DFT results

Compound & Space group & System & Method & Result \\
\hline
GaSn3I5Cl4 & P-3 & - & HSE06+D3 & theoretical smallest direct gap 2.67 eV; theoretical band gap with SOC 2.47 eV; D_calc 4.31 g/cm^3; E_hull (compound itself excluded from the hull) 49 meV per atom \\
LiCuZnSiS4 & Pc & - & r2SCAN & volume 18.5 A^3/atom \\
Mo2Pd & P-1 & no spin & r2SCAN & volume 15.4 A^3/atom \\
MgAl6As4Se4 & F-43m & - & G0W0 with spin-orbit coupling & theoretical band gap 2.56 eV \\
Ta4MnSi2P & I4/mcm & - & r2SCAN & D_calc 12.14 g/cm^3; E_coh 6.62 eV per atom; DOS at E_F 0.459 per eV per atom \\
CeTh6HfO16 & F-43m & - & DD-r2SCANH with spin-orbit coupling & theoretical band gap 3.95 eV \\
Ba2HfS4 & I4/mmm & neutral missing sulfur atom & r2SCAN+rVV10 & change in total cell magnetization due to one vacancy 0.00 μB \\
Mg3Ti4N2 & P6_3/mmc & - & r2SCAN & shear elastic modulus 75 GPa; Young's modulus 181 GPa \\
In3SbSe6 & C2/m & - & r2SCAN+rVV10 & bulk modulus 42 GPa \\
(1 1 0)-oriented Pt4Ge surface & Cmmm & - & r2SCAN & WF 5.05 eV \\
(0 0 1)-oriented Sc2GeSe surface & P4/nmm & - & r2SCAN & WF 3.42 eV \\
(0 1 0)-oriented orthorhombic Mn2B surface & - & - & r2SCAN & surface formation energy 2.59 J/m² \\